Li4MgReO6 (C2, #5) by r2SCAN shifted to the HSE06 gap => 589 nm refractive index 1.06, direct absorption coefficient at 589 nm 20 per μm
Y2Ir5InSi2 (P4/mbm) by r2SCAN meta-GGA => EFG asymmetry parameter η at the Si site 0.58
Sc5IrPd4 (P4/mmm), 193Ir Mössbauer spectrum by r2SCAN meta-GGA => quadrupole splitting (QS) at the Ir site -0.19 mm/s
SrPtSb (P6_3/mmc, #194) by r2SCAN+rVV10 => luminous transmittance of a 10 nm thick film 51 %
CuMgIn4S8 (R3m, #160) by HSE06 hybrid DFT => computed energy gap 0.26 eV
CuAl0.75B0.25Se2 (I-42d), random alloy by HSE06 hybrid DFT => computed band-gap bowing 0.84 eV
ZrGeO4 (I41/a), Cl on O's site, in the growth that favours it most by r2SCAN with HSE06 band edges => formation energy at the VBM for charge state +1 -0.81 eV
KAuPaTe4 (P2_1/m, #11) by r2SCAN+rVV10 => Au quadrupolar coupling constant C_Q (absolute value) 245 MHz, highest pure quadrupole resonance frequency of gold 137 MHz
Hf3O3N2 (Cm), N on O's site, site 2a at 0.17 0 0.87 by r2SCAN with HSE06 band edges (remark: further charges may be stable) => charge-state transition level (0/1−) referenced to the VBM 0.49 eV, charge-state transition level (0/1−) under the CBM 3.94 eV
InTaO3 (C2/m, #12) by r2SCAN + spin-orbit coupling => electrical conductivity per relaxation time σ/τ of the undoped material in its most conductive direction at 900 K 5e-05 ×10¹⁸ per Ω m s, undoped conductivity-to-relaxation-time ratio in the second most conductive principal direction at 900 K 4.8e-05 ×10¹⁸ per Ω m s, relaxation-time-normalized conductivity at 900 K (undoped, third-highest principal value) 2.3e-05 ×10¹⁸ per Ω m s
Bi2GeO5 (C2/c, #15), electrons by r2SCAN + spin-orbit coupling => thermoelectric power at room temperature and a carrier density of 1e+21 cm⁻³ -36 μV K⁻¹
IrSbS (Pbca, #61) by r2SCAN meta-GGA => EFG V_zz (Ir) -6.88 ×10²¹ V/m², EFG asymmetry parameter η at the Ir site 0.23, Ir quadrupolar coupling constant C_Q (absolute value) 136 MHz, highest pure quadrupole resonance frequency of iridium 68.5 MHz
bismuth oxytelluride (101) on a calcium sulfate (100) substrate by r2SCAN+rVV10 with HSE06 band edges => conduction band offset of Bi2O2Te with respect to CaSO4 -3.66 eV
Li2IrO3 (C2/c, #15) by r2SCAN meta-GGA => elastic modulus c11 191 GPa, elastic modulus c12 90.8 GPa, elastic modulus c13 86.1 GPa, elastic modulus c22 250 GPa, elastic modulus c23 103 GPa, elastic modulus c33 263 GPa
C13H12Cl2N2OZn (P-1) by r2SCAN+rVV10 shifted to the HSE06 gap => V-number 6.4
Ba2SrSeO6 (Fm-3m), La on Ba's site, in the growth that favours it most by r2SCAN with HSE06 band edges => formation energy (E_F = E_g/2) 1.77 eV